First-principles data

With AM05, we obtain for HfTi$_{2}$InB (#123) a volume of 17 Å³ per atom.